Simulation summary

Calculations on substitutional Cl on Al sites at the RuAl(110)/TiN(111) interface (N-terminated TiN) (interfacial solute density of one atom per 1.64 nm², 13:21 surface cells in coincidence at 11.3°, TiN side strained by 1.7% and -1.2%) with DFT-PBEsol (remark: the same calculation in r2SCAN missed its lab check; an idealized interface, with no sites tried inside the TiN) yield a Rice-Wang change in cleavage work per impurity atom (negative when embrittling), impurity left on the TiN side of the cleaved interface of -0.80 eV.